Computed values

Compound  Space group  Method  C13 [GPa]  C33 [GPa]  C44 [GPa]  Direction-averaged Drude plasma frequency [eV]  ab-plane unscreened plasma frequency [eV]  c-axis Drude plasma frequency [eV]
Mg-Ir-Cu compound MgIrCu2  P4/mmm  GGA-PBEsol  149.4  201.9  116.8  6.038  6.143  5.824